Formula  Case  Functional  Result
product complex of the gas-phase protolysis MoHCp(CO)3 + HI → MoHI(CO)3 + CpH  singlet state  ωB97X-D3(BJ)  d(Mo–C) for the bond broken by the reaction 2.24 Å; Mo-C Mayer bond order (bond broken by the reaction) 2.51; d(H–I) for the bond broken by the reaction 2.78 Å; H-I Mayer bond order (bond broken by the reaction) 0.00; Mo-I bond distance (bond that forms during the reaction) 2.82 Å; Mayer bond order of the new Mo–I bond made by the reaction 0.91
reactant complex of the gas-phase ligand exchange Mo(CH2CHCH2)Cp(CO)2 + Al(CH3)2Cl → MoCpCl(CO)2 + Al(CH2CHCH2)(CH3)2  singlet state  ωB97X-D3(BJ)  d(Mo–C) for the bond broken by the reaction 2.19 Å; Mo-C Mayer bond order (bond broken by the reaction) 1.97; d(Al–Cl) for the bond broken by the reaction 2.17 Å; Al-Cl Mayer bond order (bond broken by the reaction) 0.95; Mo-Cl bond distance (bond that forms during the reaction) 4.29 Å; Mayer bond order of the new Mo–Cl bond made by the reaction 0.00
gas-phase protolysis MoH2(EtCp)2 + HCOOH → MoH2(EtCp)(HCOO) + EtCpH  EtCpH: 1-ethylcyclopentadiene  ωB97X-D3(BJ)  Mo–C bond distance (reacting bond, first reactant) 2.22 Å; MBO of the reacting Mo–C bond in reactant 1 2.37; q(Mo) (Hirshfeld, reactant 1) 0.35 e; length of the reacting H–O bond in the second reactant 0.97 Å; MBO(H–O) for the reacting bond in the second reactant 0.95